Simulation summary

- elementary step cyclo[C(CH₂O)CHCHCHCH]* → cyclo[C(CH₂)CHCHCHCH]* + O* on the Ir(100) surface: harmonic transition-state theory on rev-vdW-DF2 (remark: this method missed its lab check on barriers; the barrier may be too low, as DFT didn't follow the whole path) log10 of the forward rate constant in s⁻¹ (200 °C) 4.5, log10 of the forward rate constant in s⁻¹ (300 °C) 6.1, log10 of the forward rate constant in s⁻¹ (400 °C) 7.2, log10 of the backward rate constant in s⁻¹ (300 °C, per site at unit coverages) 3.3
- reaction MoCp2Cl2* → Mo(cyclo[CCHCHCHCH])CpCl2* + H* on Mo(110) precovered with 11.4 O per nm², surface cell area 1.75 nm²: harmonic transition-state theory on r²SCAN+rVV10//rev-vdW-DF2 (remark: the same calculation in rev-vdW-DF2 missed its lab check on clean surfaces' barriers; the layer has a lower arrangement that the search missed; the layer rearranges into a higher form than its reference, and a lower one may exist; may be too fast, as any rise to the separated fragments isn't counted) log10 of the forward rate constant in s⁻¹ (200 °C) -1.7, log10 of the forward rate constant in s⁻¹ (300 °C) 0.8, log10 of the forward rate constant in s⁻¹ (400 °C) 2.6
- the reaction SiH4* → SiH3* + H* on Si-terminated PtSi(011) (axes b < a < c) precovered with 3.8 CH2CHCH2 per nm², 1.58 nm² cell: harmonic transition-state theory on RPBE//rev-vdW-DF2 (remark: the barrier may be too low, as DFT didn't follow the whole path; the reactant is unbound in this method, so this means little) log10 of the forward rate constant in s⁻¹ (200 °C) -0.8, log10 of the forward rate constant in s⁻¹ (300 °C) 1.1, log10 of the forward rate constant in s⁻¹ (400 °C) 2.5
- dissociation of SiHCl₃* into SiCl₃* and H* on the Si-terminated (112) surface of tetragonal WSi₂ precovered with 14.5 Si/nm², surface cell area 1.24 nm²: harmonic transition-state theory on r²SCAN+rVV10//rev-vdW-DF2 (remark: the same calculation in rev-vdW-DF2 missed its lab check on clean surfaces' barriers; an adsorbed state may be short-lived; the search may have missed a lower arrangement of the layer) log10 of the forward rate constant in s⁻¹ (200 °C) 7.6, log10 of the forward rate constant in s⁻¹ (300 °C) 8.4, log10 of the forward rate constant in s⁻¹ (400 °C) 8.9
- the reaction CH2CH(CH2)O* → CH2CHCH2* + O* on Pt(111): harmonic transition-state theory on RPBE//rev-vdW-DF2 log10 of the forward rate constant in s⁻¹ (200 °C) -0.3, log10 of the forward rate constant in s⁻¹ (300 °C) 2.1, log10 of the forward rate constant in s⁻¹ (400 °C) 3.8, log10 of the backward rate constant in s⁻¹ (300 °C, per site at unit coverages) 0.5
- reaction AlCpCl2* → AlCl2* + (Cp)* on Al/Cu-terminated θ-CuAl2(101): harmonic transition-state theory on optB88-vdW//rev-vdW-DF2 (remark: the same calculation in rev-vdW-DF2 missed its lab check on barriers) log10 of the forward rate constant in s⁻¹ (200 °C) 6.4, log10 of the forward rate constant in s⁻¹ (300 °C) 7.5, log10 of the forward rate constant in s⁻¹ (400 °C) 8.3, log10 of the backward rate constant in s⁻¹ (300 °C, per site at unit coverages) 9.2, log10 of the reaction probability per collision from the gas (300 °C) 0.0
- the reaction Al(CH3CH(CH2)CH3)(EtCp)* → Al(CH3CH(CH2)CH3)* + (EtCp)* on Al-terminated Ni2Al3(10-11): harmonic transition-state theory on rev-vdW-DF2 (remark: this method missed its lab check on barriers; an adsorbate's ring lies on the surface, and has nearly left its metal; no saddle, as the path falls straight to the products) log10 of the forward rate constant in s⁻¹ (200 °C) 10.9, log10 of the forward rate constant in s⁻¹ (300 °C) 11.3, log10 of the forward rate constant in s⁻¹ (400 °C) 11.6
- reaction Mo(Cp)* → Mo* + (Cp)* on Mo/Si-terminated tetragonal MoSi2(110): harmonic transition-state theory on r²SCAN+rVV10//rev-vdW-DF2 (remark: the same calculation in rev-vdW-DF2 missed its lab check on barriers; DFT didn't follow the whole path) log10 of the forward rate constant in s⁻¹ (200 °C) -12.1, log10 of the forward rate constant in s⁻¹ (300 °C) -8.0, log10 of the forward rate constant in s⁻¹ (400 °C) -5.1, log10 of the backward rate constant in s⁻¹ (300 °C, per site at unit coverages) 10.3
- CoCl₂* + H* → CoCl* + HCl* step on Si-terminated CoSi₂(111) bearing a H precoverage of 10.8 atoms per nm², surface cell area 1.12 nm²: harmonic transition-state theory on optB88-vdW//rev-vdW-DF2 (remark: the same calculation in rev-vdW-DF2 missed its lab check on clean surfaces' barriers; the layer rearranges into a higher form than its reference, and a lower one may exist; the barrier may be too low, as DFT didn't follow the whole path) log10 of the forward rate constant in s⁻¹ (200 °C, per site at unit coverages) -1.5, log10 of the forward rate constant in s⁻¹ (300 °C, per site at unit coverages) 1.1, log10 of the forward rate constant in s⁻¹ (400 °C, per site at unit coverages) 3.0, log10 of the backward rate constant in s⁻¹ (300 °C, per site at unit coverages) 8.2
- the reaction SiH2Cl2* → SiH2Cl* + Cl* on Si-terminated TaSi2(10-12) precovered with 7.9 Br per nm², 1.53 nm² cell: harmonic transition-state theory on optB88-vdW//rev-vdW-DF2 (remark: the same calculation in rev-vdW-DF2 missed its lab check on clean surfaces' barriers; the surface itself rearranges; an adsorbed state may be short-lived; it may split as it lands; the layer has a lower arrangement that the search missed; the layer rearranges into a higher form than its reference, and a lower one may exist; may include a further rebuilding of the surface; only an estimate, as no saddle converged) log10 of the forward rate constant in s⁻¹ (200 °C) -16.6, log10 of the forward rate constant in s⁻¹ (300 °C) -11.8, log10 of the forward rate constant in s⁻¹ (400 °C) -8.5
- reaction Co(tmeda)Cl2* → Co(tmeda)Cl* + Cl* on Co/Si-terminated CoSi(100) precovered with 5.1 CH3 per nm², 1.56 nm² cell, tmeda: tetramethylethylenediamine: harmonic transition-state theory on r²SCAN+rVV10//rev-vdW-DF2 (remark: the same calculation in rev-vdW-DF2 missed its lab check on clean surfaces' barriers; the energy of spin polarization is rev-vdW-DF2's; the barrier may be too high, as the path starts above the reactants' lowest state; the slab's lower magnetic state isn't used; may be too fast, as any rise to the separated fragments isn't counted; may be off by tenths of an eV, from the treatment of spin) log10 of the forward rate constant in s⁻¹ (200 °C) 1.0, log10 of the forward rate constant in s⁻¹ (300 °C) 3.0, log10 of the forward rate constant in s⁻¹ (400 °C) 4.3
- the reaction NH3* → NH2* + H* on Rh(111) precovered with 1.3 hfac per nm², 1.57 nm² cell, hfac: hexafluoroacetylacetonate: harmonic transition-state theory on RPBE//rev-vdW-DF2 log10 of the forward rate constant in s⁻¹ (200 °C) -3.5, log10 of the forward rate constant in s⁻¹ (300 °C) -0.6, log10 of the forward rate constant in s⁻¹ (400 °C) 1.5, log10 of the backward rate constant in s⁻¹ (300 °C, per site at unit coverages) 3.8
- carbon-depositing step CH₂C* → CH₂* + C* on mixed silicon/titanium-terminated Ti₅Si₃(0001): harmonic transition-state theory on RPBE//rev-vdW-DF2 (remark: the program warned about an electronic state; an adsorbed atom has sunk below the surface) log10 of the forward rate constant in s⁻¹ (200 °C) 12.5, log10 of the forward rate constant in s⁻¹ (300 °C) 12.7, log10 of the forward rate constant in s⁻¹ (400 °C) 12.8, log10 of the backward rate constant in s⁻¹ (300 °C, per site at unit coverages) -11.3
- the reaction Ru(dmbd)(CO)2* → Ru(CO)2* + dmbd* on Al/Ru-terminated RuAl(110), dmbd: 2,3-dimethylbutadiene: harmonic transition-state theory on r²SCAN+rVV10//rev-vdW-DF2 (remark: the same calculation in rev-vdW-DF2 missed its lab check on barriers; the saddle is mainly another motion than the bond's breaking; the slab's lower magnetic state isn't used) log10 of the forward rate constant in s⁻¹ (200 °C) 0.4, log10 of the forward rate constant in s⁻¹ (300 °C) 2.4, log10 of the forward rate constant in s⁻¹ (400 °C) 3.8, log10 of the backward rate constant in s⁻¹ (300 °C, per site at unit coverages) 1.9
- the reaction CH2CH* → C2H2* + H* on Al/Rh-terminated RhAl(110) precovered with 15.8 Al per nm², 1.01 nm² cell: harmonic transition-state theory on r²SCAN+rVV10//rev-vdW-DF2 (remark: the same calculation in rev-vdW-DF2 missed its lab check on clean surfaces' barriers; the surface itself rearranges) log10 of the forward rate constant in s⁻¹ (200 °C) 5.0, log10 of the forward rate constant in s⁻¹ (300 °C) 6.4, log10 of the forward rate constant in s⁻¹ (400 °C) 7.4, log10 of the backward rate constant in s⁻¹ (300 °C, per site at unit coverages) 7.5
- surface reaction ZrF₄* + SiH₃* → ZrF₃* + SiH₃F* on an Si-terminated (021) slab of ZrSi₂ (axes c < a < b): harmonic transition-state theory on optB88-vdW//rev-vdW-DF2 (remark: the same calculation in rev-vdW-DF2 missed its lab check on barriers; the saddle is only one stage's, and another may be higher; DFT didn't follow the whole path) log10 of the forward rate constant in s⁻¹ (200 °C, per site at unit coverages) -1.5, log10 of the forward rate constant in s⁻¹ (300 °C, per site at unit coverages) 1.1, log10 of the forward rate constant in s⁻¹ (400 °C, per site at unit coverages) 2.9, log10 of the backward rate constant in s⁻¹ (300 °C, per site at unit coverages) 7.6
- reaction TiCpCl3* → Ti(cyclo[CCHCHCHCH])Cl3* + H* on Si-terminated C54-TiSi2(111) precovered with 13.9 H per nm², surface cell area 1.36 nm²: harmonic transition-state theory on rev-vdW-DF2 (remark: this method missed its lab check on clean surfaces' barriers; the surface itself rearranges; the layer rearranges into a higher form than its reference, and a lower one may exist; may include a further rebuilding of the surface; no saddle was found on the path; may be too fast, as any rise to the separated fragments isn't counted) log10 of the forward rate constant in s⁻¹ (200 °C) -1.3, log10 of the forward rate constant in s⁻¹ (300 °C) 1.2, log10 of the forward rate constant in s⁻¹ (400 °C) 2.9, log10 of the reaction probability per collision from the gas (300 °C, if the layer doesn't block it) -11.5
- the reaction TiCpCl3* → Ti(cyclo[CCHCHCHCH])Cl3* + H* on Al-terminated Al3Ti(110) precovered with 17.1 H per nm², 1.4 nm² cell: harmonic transition-state theory on r²SCAN+rVV10//rev-vdW-DF2 (remark: the same calculation in rev-vdW-DF2 missed its lab check on clean surfaces' barriers; the layer rearranges into a higher form than its reference, and a lower one may exist; the surface itself rearranges; the search may have missed a lower arrangement of the layer; may be too fast, as any rise to the separated fragments isn't counted) log10 of the forward rate constant in s⁻¹ (200 °C) -0.4, log10 of the forward rate constant in s⁻¹ (300 °C) 1.9, log10 of the forward rate constant in s⁻¹ (400 °C) 3.6
- the reaction Al(acac)(CH3)2* → Al(acac)(CH3)* + CH3* on Al/Cu-terminated η2-CuAl(001) (axes b < c < a), acac: acetylacetonate: harmonic transition-state theory on optB88-vdW//rev-vdW-DF2 (remark: the same calculation in rev-vdW-DF2 missed its lab check on barriers) log10 of the forward rate constant in s⁻¹ (200 °C) 8.5, log10 of the forward rate constant in s⁻¹ (300 °C) 9.2, log10 of the forward rate constant in s⁻¹ (400 °C) 9.7, log10 of the backward rate constant in s⁻¹ (300 °C, per site at unit coverages) 3.8, log10 of the reaction probability per collision from the gas (300 °C) 0.0
- dissociation of adsorbed SiH₃Cl into SiH₃* and Cl* on Si-terminated Mo₃Si(110) bearing 3.7 N(CH₃)₂ per nm², surface cell area 1.35 nm²: harmonic transition-state theory on rev-vdW-DF2 (remark: this method missed its lab check on clean surfaces' barriers; an adsorbed state may be short-lived; the layer rearranges into a higher form than its reference, and a lower one may exist; the search may have missed a lower arrangement of the layer) log10 of the forward rate constant in s⁻¹ (200 °C) 8.4, log10 of the forward rate constant in s⁻¹ (300 °C) 9.2, log10 of the forward rate constant in s⁻¹ (400 °C) 9.7
- the reaction Al(CH3CH(CH2)CH3)* + H* → Al* + CH3CH(CH3)CH3* on Al-terminated NiAl(100): harmonic transition-state theory on optB88-vdW//rev-vdW-DF2 (remark: the same calculation in rev-vdW-DF2 missed its lab check on barriers) log10 of the forward rate constant in s⁻¹ (200 °C, per site at unit coverages) -7.9, log10 of the forward rate constant in s⁻¹ (300 °C, per site at unit coverages) -4.3, log10 of the forward rate constant in s⁻¹ (400 °C, per site at unit coverages) -1.7, log10 of the backward rate constant in s⁻¹ (300 °C, per site at unit coverages) -1.2
- elementary step Al(CH₃CH(CH₂)CH₃)2* + ZrCl₄* → Al(CH₃CH(CH₂)CH₃)2Cl* + ZrCl₃* over the Al-terminated D023 ZrAl₃(110) slab: harmonic transition-state theory on r²SCAN+rVV10//rev-vdW-DF2 (remark: the same calculation in rev-vdW-DF2 missed its lab check on barriers; further bonds break past the saddle) log10 of the forward rate constant in s⁻¹ (200 °C, per site at unit coverages) 0.7, log10 of the forward rate constant in s⁻¹ (300 °C, per site at unit coverages) 2.8, log10 of the forward rate constant in s⁻¹ (400 °C, per site at unit coverages) 4.3, log10 of the backward rate constant in s⁻¹ (300 °C, per site at unit coverages) 8.2
- the reaction SiFI3* → SiFI2* + I* on Si-terminated Mo5Si3(110): harmonic transition-state theory on RPBE//rev-vdW-DF2 (remark: the reactant is unbound in this method, so this means little) log10 of the forward rate constant in s⁻¹ (200 °C) 11.6, log10 of the forward rate constant in s⁻¹ (300 °C) 11.7, log10 of the forward rate constant in s⁻¹ (400 °C) 11.8
- reaction Ru(hfac)2(CO)2* → Ru(hfac)2(CO)* + CO* on Ru(0001) precovered with 12.6 Si per nm², 1.59 nm² cell, hfac: hexafluoroacetylacetonate: harmonic transition-state theory on rev-vdW-DF2 (remark: this method missed its lab check on clean surfaces' barriers; an adsorbed state may be short-lived; the layer has a lower arrangement that the search missed; the surface itself rearranges; the search may have missed a lower arrangement of the layer; may be too fast, as any rise to the separated fragments isn't counted) log10 of the forward rate constant in s⁻¹ (200 °C) 1.9, log10 of the forward rate constant in s⁻¹ (300 °C) 3.8, log10 of the forward rate constant in s⁻¹ (400 °C) 5.1
- reaction Ni(CH2CHCH2)(Cp)* → Ni(cyclo[CCHCHCHCH])(CH2CHCH2)* + H* on Ni/Si-terminated NiSi(010) (axes b < a < c): harmonic transition-state theory on rev-vdW-DF2 (remark: this method missed its lab check on barriers; the barrier may be far too high, as the path may not begin at the reactant's lowest pose) log10 of the forward rate constant in s⁻¹ (200 °C) 1.2, log10 of the forward rate constant in s⁻¹ (300 °C) 3.3, log10 of the forward rate constant in s⁻¹ (400 °C) 4.8, log10 of the reaction probability per collision from the gas (300 °C) 0.0
- cyclo[C(CH₃)(SiI)CHCHCHCH](ads) → cyclo[C(CH₃)(Si)CHCHCHCH](ads) + I(ads) on Si-terminated HfSi(210) (axis convention b < c < a): harmonic transition-state theory on rev-vdW-DF2 (remark: this method missed its lab check on barriers; no saddle, as the path falls straight to the products) log10 of the forward rate constant in s⁻¹ (200 °C) 9.6, log10 of the forward rate constant in s⁻¹ (300 °C) 10.1, log10 of the forward rate constant in s⁻¹ (400 °C) 10.4, log10 of the backward rate constant in s⁻¹ (300 °C, per site at unit coverages) 11.4
- *SiH₃N(CH₃)₂ decomposition to *N(CH₃)₂ + *SiH₃ over the Si-terminated (111) facet of NiSi₂ already covered by 8.7 Cl adatoms per nm², surface cell area 1.15 nm²: harmonic transition-state theory on r²SCAN+rVV10//rev-vdW-DF2 (remark: the same calculation in rev-vdW-DF2 missed its lab check on clean surfaces' barriers; the surface itself rearranges; may be too fast, as any rise to the separated fragments isn't counted) log10 of the forward rate constant in s⁻¹ (200 °C) -27.2, log10 of the forward rate constant in s⁻¹ (300 °C) -20.8, log10 of the forward rate constant in s⁻¹ (400 °C) -16.3, log10 of the reaction probability per collision from the gas (300 °C, if the layer doesn't block it) -34.1
- bimolecular surface step Ni(tmeda)Cl₂* + Si* → Ni(tmeda)Cl* + SiCl* on Ni(111), tmeda: tetramethylethylenediamine: harmonic transition-state theory on optB88-vdW//rev-vdW-DF2 (remark: the same calculation in rev-vdW-DF2 missed its lab check on barriers; the path may rise further; only an estimate, as no saddle converged) log10 of the forward rate constant in s⁻¹ (200 °C, per site at unit coverages) 13.0, log10 of the forward rate constant in s⁻¹ (300 °C, per site at unit coverages) 13.1, log10 of the forward rate constant in s⁻¹ (400 °C, per site at unit coverages) 13.1, log10 of the backward rate constant in s⁻¹ (300 °C, per site at unit coverages) 3.3
- reaction Si3H8* + F* → SiH3SiH2SiH2* + HF* on Ru/Si-terminated CsCl-type RuSi(110) precovered with 12.3 F per nm², surface cell area 0.97 nm²: harmonic transition-state theory on r²SCAN+rVV10//rev-vdW-DF2 (remark: the same calculation in rev-vdW-DF2 missed its lab check on clean surfaces' barriers; the surface itself rearranges; the layer rearranges into a lower form than its reference; an adsorbed state may be short-lived; it may split as it lands; the layer has a lower arrangement that the search missed; the barrier may be too high, as the path starts above the reactants' lowest state; may include a further rebuilding of the surface) log10 of the forward rate constant in s⁻¹ (200 °C, per site at unit coverages) 1.7, log10 of the forward rate constant in s⁻¹ (300 °C, per site at unit coverages) 3.4, log10 of the forward rate constant in s⁻¹ (400 °C, per site at unit coverages) 4.5
- the reaction Hf(NH2)(Cp)* + H* → Hf(NH2)* + CpH* on Hf/N-terminated HfN(100): harmonic transition-state theory on RPBE//rev-vdW-DF2 (remark: close to its periodic image, so may depend on the cell's size; a lower minimum lies just before the saddle; only an estimate, as no saddle converged) log10 of the forward rate constant in s⁻¹ (200 °C, per site at unit coverages) -11.3, log10 of the forward rate constant in s⁻¹ (300 °C, per site at unit coverages) -7.2, log10 of the forward rate constant in s⁻¹ (400 °C, per site at unit coverages) -4.2
- the reaction Al(CH3)3* → Al(CH3)2* + CH3* on Al/Co-terminated CoAl(110) precovered with 6.6 CO per nm², 0.91 nm² cell: harmonic transition-state theory on r²SCAN+rVV10//rev-vdW-DF2 (remark: the same calculation in rev-vdW-DF2 missed its lab check on clean surfaces' barriers; an adsorbed state may be short-lived; the layer rearranges into a higher form than its reference, and a lower one may exist; no saddle, as the path falls straight to the products; the slab's lower magnetic state isn't used; DFT didn't follow the whole path) log10 of the forward rate constant in s⁻¹ (200 °C) 12.6, log10 of the forward rate constant in s⁻¹ (300 °C) 12.3, log10 of the forward rate constant in s⁻¹ (400 °C) 12.2
- SiCl₂* → SiCl* + Cl* on the Sc/Si-terminated ScSi(010) surface (lattice constants c < a < b): harmonic transition-state theory on RPBE//rev-vdW-DF2 (remark: the saddle is mainly another motion than the bond's breaking) log10 of the forward rate constant in s⁻¹ (200 °C) 12.6, log10 of the forward rate constant in s⁻¹ (300 °C) 12.6, log10 of the forward rate constant in s⁻¹ (400 °C) 12.6